Computed values

LaYMn4Si4 [P4/mmm] by r2SCAN + SOC -> m_L(Mn) with spins along the c direction 0.006 Bohr magnetons, orbital magnetic moment of manganese with spins along the a axis 0.012 Bohr magnetons
PdAu2F8 [#12] by r2SCAN+rVV10 shifted to the HSE06 gap -> direct absorption coefficient at 589 nm 41 per μm
SrHg2 [#74] by DFT-r2SCAN -> unsigned quadrupole coupling constant (QCC) of Hg 299 MHz, highest nuclear quadrupole resonance frequency of mercury 150 MHz
Ba6IrTe2I3 [#12] by r2SCAN+rVV10 -> hull distance 4 meV atom⁻¹, E_coh 4.10 eV/atom, density of states at the Fermi level 0.43 per eV per atom, bare Sommerfeld coefficient 12.2 mJ/(mol K²), volumetric mass density 5.43 g/cm3, formation energy with SOC -1.562 eV/atom
film of tetragonal Bi2O2Se(101) on orthorhombic ZnCl2(010) by r2SCAN+rVV10 with HSE06 band edges -> conduction band offset E_c(Bi2O2Se) − E_c(ZnCl2) -2.93 eV
FePt6Ga [P4/mmm] by r2SCAN + SOC -> orbital magnetic moment of iron with spins along the a axis 0.050 Bohr magnetons, m_L(Fe) with spins along the c direction 0.040 Bohr magnetons
Ba4Mn2S4I5 [C2] by r2SCAN+rVV10 -> total magnetic moment per atom 0.07 μB/atom
Sr2Mn2Si2C [C2/m] by DFT-r2SCAN -> antiferromagnetic transition temperature 865 K, maximum spin wave speed c_max 59 km s⁻¹, minimum spin-wave velocity 40 km s⁻¹
CaB5O7F3 [Cmc21], at 600 K by DFT-r2SCAN -> κ_ph 1.8 W m⁻¹ K⁻¹, lattice thermal conductivity without isotope scattering 1.9 W m⁻¹ K⁻¹, lattice thermal conductivity including grain-boundary scattering (100 nm grains) 1.8 W m⁻¹ K⁻¹, phonon thermal diffusivity 0.57 mm²/s, heat-capacity-weighted anharmonic linewidth-to-frequency ratio in percent 3.6
Sb2Te3 [#43], antimony-121 Mössbauer spectra by r2SCAN+rVV10 -> Sb quadrupolar asymmetry parameter η_Q 0.12
LaMgCo [#63] by DFT-r2SCAN -> antiferromagnetic transition temperature 456 K, bandwidth of the spin-wave dispersion 1530 meV, maximum spin wave speed c_max 94 km s⁻¹
FeCu8 [#139] by r2SCAN + SOC -> m_L(Fe) with spins along the c direction 0.064 Bohr magnetons
Pd5SbSe2 [#139] by r2SCAN+rVV10 -> shear modulus G 19.8 GPa, universal anisotropic index 1.7
Sc6FeTe2 [#189] by r2SCAN + SOC -> m_L(Fe) with spins along the c direction 0.048 Bohr magnetons, orbital magnetic moment of iron with spins along the a axis 0.042 Bohr magnetons
Ba2ZnV2O8 [#14], single point on the r2SCAN geometry by G0W0 and the Bethe-Salpeter equation, for the lowest exciton, which may be dark or indirect -> calculated optical energy gap 3.81 eV
HgIn3Br3 [#148] by r2SCAN+rVV10 -> zz component of the Hg electric-field-gradient tensor in its principal axis system 11.3 ×10²¹ V/m², Hg quadrupolar asymmetry parameter η_Q 0.00, unsigned quadrupole coupling constant (QCC) of Hg 106 MHz, highest nuclear quadrupole resonance frequency of mercury 53.0 MHz
HfRu/AlGaN2(000-1) interface by DFT-r2SCAN -> γ_int 1.55 J m-2
KOs(PO4)2 [#148] by DFT-r2SCAN -> unsigned quadrupole coupling constant (QCC) of Os 94.0 MHz, highest nuclear quadrupole resonance frequency of osmium 47.7 MHz
CrMn2FeN [#123] by r2SCAN + SOC -> m_L(Cr) with spins along the c direction -0.020 Bohr magnetons, m_L(Mn) with spins along the c direction 0.006 Bohr magnetons, m_L(Fe) with spins along the c direction 0.043 Bohr magnetons, orbital magnetic moment of chromium with spins along the a axis -0.018 Bohr magnetons, orbital magnetic moment of manganese with spins along the a axis 0.010 Bohr magnetons
Si0.90625Sn0.09375/Si0.40625Ge0.59375 on Si0.5Ge0.5(001) by HSE06 + SOC (remark: the electron barrier from the first layer into the second missed its lab check) -> conduction band offset E_c(Si0.40625Ge0.59375) − E_c(Si0.90625Sn0.09375) 0.265 eV
film of hexagonal CaAgAs(10-10) on monoclinic As2Te3(001) by r2SCAN+rVV10 with HSE06 band edges (remark: this method missed its lab check) -> conduction band offset E_c(CaAgAs) − E_c(As2Te3) 0.13 eV
Au3VTe4 [#215] by r2SCAN+rVV10 -> zz component of the Au electric-field-gradient tensor in its principal axis system -9.65 ×10²¹ V/m², Au quadrupolar asymmetry parameter η_Q 0.00, unsigned quadrupole coupling constant (QCC) of Au 128 MHz, highest nuclear quadrupole resonance frequency of gold 63.8 MHz
Pd2Pt2Au3 [#12] by DFT-r2SCAN -> zz component of the Pt electric-field-gradient tensor in its principal axis system -6.87 ×10²¹ V/m², Pt quadrupolar asymmetry parameter η_Q 0.16
MgCoFeO4 [#91] by DFT-HSE06 -> calculated direct gap E_g^dir 3.48 eV